DFT results

1. B at a Si site of the [001] Σ5 (210) symmetric tilt grain boundary in C1 (CaF2-type) NiSi2, one solute atom per 1.30 nm²: r2SCAN meta-GGA (remark: not checked against measurements; the solute relaxes over 1 Å off that site) lowest segregation energy, referenced to a substitutional site in bulk NiSi2 (negative values favour segregation) -1.16 eV